Calculated properties

1. Ca2RuH6(111) [Fm-3m], 12.3 Å slab: MACE-MPA-0 (machine-learned potential) surface energy 0.6 J/m2
2. PuRh3 [Pm-3m], (111) surface, 9.1 Å film: SOGGA (remark: doubtful: it includes the strain energy of another functional's geometry) surface energy 2.3 J/m2
3. BaHfAu2Ga2 [P-6m2], (11-20) surface, 8.9 Å film: PET-OMAD-S (machine-learned potential) surface energy 1.1 J/m2
4. InSb(101) [P42/mnm], 12.0 Å slab: r2SCAN surface energy 0.4 J/m2